Computed values

[PBEsol] AsRb3S4 in I-43m: volume per atom = 31 Å³ per atom
[r2SCAN] C3MoTi3 in Cmcm: volume per atom = 11 Å³ per atom
[SevenNet-0 (machine-learned potential)] CoNi3Ti4 in Amm2: volume per atom = 14 Å³ per atom
[LDA] Mg2N2Zn in I4/mmm: volume per atom = 12 Å³ per atom
[r2SCAN] AgGaSTe in Cc: volume per atom = 26 Å³ per atom
[SevenNet-l3i5 (machine-learned potential)] LiNaO2 in Cmcm: volume per atom = 12 Å³ per atom
[HSE06] Ag12Al5Ga in P-62m: volume per atom = 17 Å³ per atom
[PET-MAD-S 1.6 (machine-learned potential)] Pd3RuSi4 in Pm: volume per atom = 14 Å³ per atom
[r2SCAN] In2S2Se in C2/c: volume per atom = 23 Å³ per atom
[r2SCAN] AlAuCa in P-62m: volume per atom = 21 Å³ per atom
[r2SCAN+D3(BJ)-ATM] OSc2 in I4_1/amd: volume per atom = 15 Å³ per atom
[PBEsol] Al2S2Se2Sr in Cccm: volume per atom = 25 Å³ per atom